DFT results

With r²SCAN+rVV10, we obtain for GdErCl6 [C2] a DOS effective mass m_d* of the conduction band of 31 m0, a N_C (300 K) of 4.2e+21 cm^-3, a separation between the lowest conduction band and the next one of the same spin of 0.04 eV, a ΔE from CBM to opposite-spin CBM of 0.78 eV, a valence-band hole effective mass of 1.8 m0 and an effective mass of holes within the layers of 4.1 m0. Calculations on Li2BaHfS4 [I-42m] with r2SCAN yield a DOS effective mass m_d* of the conduction band of 2.2 m0, a N_C (300 K) of 7.9e+19 cm^-3, an energy separation between the two lowest conduction bands of 0.31 eV, a valence-band hole effective mass of 1.2 m0, a DOS effective mass m*_DOS (holes) of 1.1 m0 and an effective valence band density of states (300 K) of 3e+19 cm^-3. With r²SCAN+rVV10, we obtain for C8H16N2O2 [P21/c] a DOS effective mass m_d* of the conduction band of 8.5 m0, a N_C (300 K) of 6.2e+20 cm^-3, an energy separation between the two lowest conduction bands of 0.00 eV, a valence-band hole effective mass of 7.2 m0, a DOS effective mass m*_DOS (holes) of 13 m0 and an effective valence band density of states (300 K) of 1.2e+21 cm^-3. Calculations on Hg₂O₂HBr [Cmmm] with r2SCAN yield a DOS effective mass m_d* of the conduction band of 0.33 m0, a N_C (300 K) of 4.9e+18 cm^-3, an energy separation between the two lowest conduction bands of 3.81 eV, a valence-band hole effective mass of 1.6 m0, a DOS effective mass m*_DOS (holes) of 1.9 m0 and an effective valence band density of states (300 K) of 6.8e+19 cm^-3. With r2SCAN, we obtain for Tb2Te4O11 [C2/c] a DOS effective mass m_d* of the conduction band of 4.1 m0, a N_C (300 K) of 2e+20 cm^-3, an energy separation between the two lowest conduction bands of 0.00 eV, a valence-band hole effective mass of 2.3 m0, a DOS effective mass m*_DOS (holes) of 2.5 m0 and an effective valence band density of states (300 K) of 1e+20 cm^-3. Calculations on CaNb₂O₃(PO₄)₂ [C2/c] with r2SCAN yield a DOS effective mass m_d* of the conduction band of 5.2 m0, a N_C (300 K) of 3e+20 cm^-3, an energy separation between the two lowest conduction bands of 0.00 eV, a valence-band hole effective mass of 5.1 m0, a DOS effective mass m*_DOS (holes) of 4.7 m0 and an effective valence band density of states (300 K) of 2.5e+20 cm^-3. With r2SCAN, we obtain for KYb3F10 [Fm-3m] a DOS effective mass m_d* of the conduction band of 33 m0, a N_C (300 K) of 4.7e+21 cm^-3, a separation between the lowest conduction band and the next one of the same spin of 0.00 eV, a separation of the two highest valence bands in the VBM spin channel of 0.00 eV and a splitting between the highest spin-up and highest spin-down valence states of 0.96 eV. With r²SCAN+U, we obtain for CrSnO₄ [P2₁/c] a DOS effective mass m_d* of the conduction band of 2.1 m0, a N_C (300 K) of 7.7e+19 cm^-3, a separation between the lowest conduction band and the next one of the same spin of 0.21 eV, a ΔE from CBM to opposite-spin CBM of 1.81 eV, a valence-band hole effective mass of 2.8 m0 and a DOS effective mass m*_DOS (holes) of 3.1 m0.